Calculated properties

Formula	Symmetry	System	Theory	Remark	Result
S replacing Si at the (114)[11̄0] STGB in C11b MoSi₂	-	solute concentration at the boundary of 1 atom/0.81 nm²	DFT-r2SCAN	not checked against measurements; the host has moments that may be an artifact; the fracture surfaces are metastable	Rice-Wang ΔW_sep per solute, most favorable free-surface site on either side of the fracture (< 0 embrittling) -1.99 eV; change in work of separation per area, solute in the most favourable surface site on either side of the fracture -0.39 J/m^2; solute segregation energy to the free surface of MoSi₂, substitutional bulk reference, most favourable site on either fracture surface (negative favours segregation) -3.32 eV
amorphous InGaZnO4	-	In atom (neighbours O at 2.03, 2.04, 2.05 and 2.09 Å; nearest metal Ga at 3.24 Å; 5.73 Å from the defect) at an O vacancy (charge +1; the missing O was bonded to 2 In, 1 Ga and 1 Zn; nearest metals In at 2.0 Å, Zn at 2.2 Å, Ga at 2.3 Å, In at 2.8 Å and Zn at 3.2 Å)	HSE06 on r2SCAN geometries	a learned potential made the glass; it may ionize in a larger cell; this form is never the stable one in HSE06	l = 0 component of the spin population in the atom's PAW augmentation sphere 0.002 electrons; p-electron spin moment of the atom within its PAW sphere 0.000 electrons; d-orbital spin population in the atom's PAW sphere 0.000 electrons
Si(100)-(2×1), with one Cl on each dimer atom	-	one impact of a neutral 25 eV Ar atom, incident along the normal, on a line that passes 1.91 Å from Si 1.2 Å below the top and 0.14 Å from Si 2.5 Å below the top, slab at 0 K	r2SCAN molecular dynamics	the slab is thin for this impact; one trajectory, not a mean	final Ek(remaining atoms) at t = 569 fs 3.14 eV; net potential energy gained by the end of the 569 fs simulation 10.83 eV; E_diss (damping into the surrounding solid, end of the 569 fs run) 11.05 eV
free-standing (110)-cut slab of CaF₂-type CeO₂ (Fm-3m) containing 8 cation planes	-	H₂O coverage of 1 per 42 Å² on each side	one-shot HSE06 on r2SCAN+rVV10 orbitals and geometries	not checked against measurements	energy relative to the bulk cubic (fluorite, Fm-3m) phase and free H2O at 0 K 240.6 meV per cation
amorphous mixed oxide of indium, gallium and zinc in the atomic proportions 3:1:1	-	O atom (bonded to 2 In, 1 Ga and 1 Zn; 3.57 Å from the defect) at an O vacancy holding two H (charge 0; as two H on metals; the missing O was bonded to 3 In; nearest metals In at 2.0 Å, In at 2.2 Å, In at 2.5 Å, Zn at 2.6 Å and In at 3.6 Å)	HSE06 on r2SCAN geometries	such values missed their lab check; a learned potential made the glass	C_Q(¹⁷O) 3.12 MHz
amorphous SiO2 with 4.1 OH per nm²	-	reaction O-H* + Ru(acac)2(CO)2 → O-Ru(acac)(CO)2* + Hacac (Ru(acac)2(CO)2 = bis(acetylacetonato)dicarbonylruthenium), 1.45 nm² cell, gas at 10 Pa	transition-state theory on optB88-vdW//r2SCAN+rVV10	r2SCAN+rVV10 missed its lab check on sticking probabilities; an approximate top, which may be no true saddle; crowded by its periodic images; one patch of a glass that a learned potential made; the product can fall back, so it assumes a further step that takes 1 s; the saddle may be that of another motion; the slab has a lower form	base-10 logarithm of the per-site net rate in s⁻¹ at 150 °C, assuming no competing reactions -4.5; base-10 logarithm of the per-site net rate in s⁻¹ at 250 °C, assuming no competing reactions -5.7; base-10 logarithm of the per-site net rate in s⁻¹ at 350 °C, assuming no competing reactions -4.7; base-10 logarithm of the per-site net rate in s⁻¹ at 450 °C, assuming no competing reactions -3.9
gas-phase dissociative ionization e⁻ + WO2(OH)(OtBu) → WO2(OtBu)⁺ + OH + 2 e⁻	-	-	ωB97M-V//ωB97X-D3(BJ)	not checked against measurements	thermochemical threshold at 0 K 13.62 eV
Pbcn HfO₂	-	+3% biaxial strain relative to the polar phase's (011) plane, lowest-energy orientation for this phase	r2SCAN+rVV10	not checked against measurements	calculated bandgap energy 5.1 eV
amorphous mixed oxide of indium, gallium and zinc in the atomic proportions 2:1:2	-	Zn atom (bonded to 3 O; to 4 O without the defect; 1.71 Å from the defect) at an O vacancy (charge 0; the missing O was bonded to 2 In and 2 Zn; nearest metals Zn at 1.6 Å, Zn at 1.7 Å, In at 1.9 Å, In at 2.6 Å and Ga at 3.4 Å)	DFT-r2SCAN	such values missed their lab check; a learned potential made the glass	⁶⁷Zn quadrupolar coupling constant C_Q 18.6 MHz; quadrupolar asymmetry parameter ηQ 0.36
the gas-phase dissociative electron attachment e⁻ + MgF(OH) → MgF + OH⁻	-	-	CCSD(T)//ωB97X-D3(BJ)	not checked against measurements	thermochemical threshold at 0 K 2.93 eV
Dy2O3	Ia-3	Cl on O's site, in the growth that favours it most, with chemical potentials relative to the elements of -3.86 eV for Cl and -6.32 eV for O	r2SCAN with HSE06 band edges	the guest's 4f shell is frozen; not checked against measurements	defect formation energy ΔHD,q (q = +1, EF = EV) -2.60 eV; defect formation energy ΔHD,q (q = -1, EF = EV) 7.66 eV; E_form (EF at midgap) 0.12 eV
ZrO₂ (polar orthorhombic, No. 29) doped with La and Nb on 3.12% and 3.12% of the cation sites respectively	-	zero stress, single Zr₃₀LaNbO₆₄ SQS, homogeneous polarization switching via Pbcm, O ions crossing the cation planes	DFT (LDA)	the same calculation in r2SCAN+rVV10 missed its lab check; real films switch at far lower fields	intrinsic coercive field from the maximum slope of the switching path, forward 14.4 MV/cm; intrinsic coercive field from max. dE/dP along the path, backward switching 14.9 MV/cm